Calculated properties

According to DFT-PBEsol, MnPdNi4 (No. 2) has a V/N of 12 Å³/atom.

At the HSE03 level, the N_i× defect in MnIr2Co (No. 123) (32-atom cell) shows a net spin magnetization integrated over the cell of 43.64 μ_B and a highest spin magnetic moment among all atomic sites of 3.828 μ_B.

At the WC level, Ca4PoTe3 (No. 221) shows a CBM effective mass of 0.35 mₑ.

At the SevenNet-0 (machine-learned potential) level, SrCa2Al (No. 123) shows a softest optical mode frequency at q = 0 (negative if unstable) of 55.39 1/cm.

At the DFT-HSE06 level, the Cu_Pd defect in Fr2PdF4 (No. 123) (1 in 4) shows a calculated widest band gap in the vicinity of the Fermi level of 4.359 eV, a calculated E_LUMO − E_HOMO of 4.359 eV, a net spin magnetization integrated over the cell of 1 μ_B and a highest spin magnetic moment among all atomic sites of 0.794 μ_B.

At the DFT-HSE06 level, ordered Sn0.25Si0.75 (No. 115) shows a calculated widest band gap in the vicinity of the Fermi level of 0.574 eV and a calculated E_LUMO − E_HOMO of 0.574 eV.

At the DFT-r2SCAN level, Fe3Ni2 (No. 53) shows an electronic DOS in a window of about ±0.2 eV centered on the Fermi energy of 0.664 states/eV per atom, a spin polarisation near the Fermi level of -60.56 % and a highest spin magnetic moment among all atomic sites of 2.809 μ_B. In the lab, Fe0.6Ni0.4 (alloy, Fm-3m) shows an ordered moment of 2.44 μB (polycrystal, for Fe, 298 K, disordered, neutron scattering).

According to DFT-r2SCAN, Au substituting for Al in AlB2 (P6/mmm) (12.5% Au) has a cell parameter a of 3.021 Å, a unit cell dimension c of 3.341 Å, an average of the 12 shortest interatomic distances from the doping site of 2.489 Å and a relative change in volume per atom of 4.140 %.

At the HISS level, the (100) face of AgSnBi (No. 107) (8.4 Å film) (remark: doubtful: it includes the strain energy of another functional's geometry) shows a γ_surf of 0.5 J/m2.

At the DFT-HSE06 level, a neutral Al vacancy (site 1 of 2) in InAl3N4 (Amm2) (32-atom cell) (remark: doubtful: the moment doesn't fit the electron count, so bands are partly filled on this k-mesh) shows a calculated widest band gap in the vicinity of the Fermi level of 1.270 eV, a calculated E_LUMO − E_HOMO of 0.000 eV, a net spin magnetization integrated over the cell of 2 μ_B and a highest spin magnetic moment among all atomic sites of 0.629 μ_B.

According to DFT-r2SCAN, Na substituting for Li (site 2 of 2) in Cs2Li3GaO4 (Ibam) (1 in 12) has a ΔE_sub of 1.1 eV.

According to DFT-HSE06, the Cd_Ag defect in SrPtAgGa2 (No. 67) (1 in 6) (remark: doubtful: it includes the strain energy of another functional's geometry) has a ΔE_sub of -0.1 eV.

At the DFT-r2SCAN level, the (101) face of La4YSn3 (No. 140) (5.6 Å film) shows a γ_surf of 0.9 J/m2.

According to DFT-r2SCAN, the (11-20) face of MgCdZn2Te4 (No. 156) (4.4 Å film) has a conduction band minimum below the vacuum level of 2.9 eV.

According to DFT-HSE06, the Y_Zn× defect in YRuZn4 (No. 216) (24-atom cell, from the pure elements) (remark: doubtful: it includes the strain energy of another functional's geometry) has a defect formation enthalpy ΔHf of 2.0 eV.

According to r2SCAN+SOC, YTlSSe (No. 186) has a hole eff. mass (directional harmonic avg.) of 0.335 mₑ.